DFT results

formula, case, theory, remark, result
an O vacancy in amorphous In-Ga-Zn oxide (In:Ga:Zn = 3:2:1), 174-atom sample no. 6, DD-PBE0 + transition-state theory with r2SCAN prefactors, a learned potential made the glass; not checked against measurements; corrected for the glass's own relaxation, "E_a from an Arrhenius fit of the defect diffusivity over 100–400 °C, charge state +2 1.82 eV; lg(D_0 / cm² s⁻¹), charge state +2, Arrhenius fit over 100–400 °C 1.2"
H interstitial in 2:2:1 (In:Ga:Zn) amorphous In-Ga-Zn oxide, 168-atom sample no. 7, r2SCAN + transition-state theory, "a learned potential made the glass; the activation energy is too high, to judge by measurements", "E_a from an Arrhenius fit of the defect diffusivity over 100–400 °C, charge state +1 1.03 eV; lg(D_0 / cm² s⁻¹), charge state +1, Arrhenius fit over 100–400 °C -1.6"
interstitial H in amorphous In-Si-O with an In/Si atomic ratio of 14/1, 152-atom sample no. 2, r2SCAN + transition-state theory, "a learned potential made the glass; the activation energy is too high, to judge by measurements on In-Ga-Zn oxides", "E_a from an Arrhenius fit of the defect diffusivity over 100–400 °C, charge state +1 1.12 eV; lg(D_0 / cm² s⁻¹), charge state +1, Arrhenius fit over 100–400 °C -2.0"
"O-site vacancy in amorphous quaternary In–Ga–Zn–O, In:Ga:Zn = 5:1:3", 168-atom sample no. 2, DD-PBE0 + transition-state theory with r2SCAN prefactors, a learned potential made the glass; not checked against measurements; corrected for the glass's own relaxation, "E_a from an Arrhenius fit of the defect diffusivity over 100–400 °C, charge state +2 1.34 eV; lg(D_0 / cm² s⁻¹), charge state +2, Arrhenius fit over 100–400 °C -1.0"
interstitial H in amorphous In-Sn-O with an In/Sn atomic ratio of 5/1, 155-atom sample no. 5, HSE06 + transition-state theory with r2SCAN prefactors, "a learned potential made the glass; the activation energy is too high, to judge by measurements on In-Ga-Zn oxides", "E_a from an Arrhenius fit of the defect diffusivity over 100–400 °C, charge state +1 1.21 eV; lg(D_0 / cm² s⁻¹), charge state +1, Arrhenius fit over 100–400 °C -2.2"
H interstitial in 1:1:1 (In:Sn:Zn) amorphous In-Sn-Zn oxide, 150-atom sample no. 2, DD-PBE0 + transition-state theory with r2SCAN prefactors, "a learned potential made the glass; the activation energy is too high, to judge by measurements on In-Ga-Zn oxides", "E_a from an Arrhenius fit of the defect diffusivity over 100–400 °C, charge state +1 1.30 eV; lg(D_0 / cm² s⁻¹), charge state +1, Arrhenius fit over 100–400 °C -2.6"